| compound | case | functional | d(Mo–F) for the bond broken by the reaction [Å] | Mayer bond order of the reaction's scissile Mo–F bond | d(Al–H) for the bond broken by the reaction [Å] | Mayer bond order of the reaction's scissile Al–H bond | Mo-H internuclear distance for the bond formed in going from reactants to products [Å] | MBO of the Mo–H bond that forms in the reaction |
|---|---|---|---|---|---|---|---|---|
| an intermediate of the gas-phase ligand exchange MoOF4 + AlH(CH3)2 → MoH(O)F3 + Al(CH3)2F | singlet, with both the old and the new bonds | ωB97X-V | 2.28 | 0.23 | 1.97 | 0.19 | 1.78 | 0.73 |